formula & symmetry & theory & average volume per atom [Å³ per atom] \\
\hline
YNiO(BO₃) & No. 14 & r2SCAN+U & 11 \\